Within MACE-MPA-0 (machine-learned potential), Mg5Pd3 (Cmmm, no. 65) is found to have a lowest optical phonon at the zone centre (negative if imaginary) of 67.90 cm⁻¹.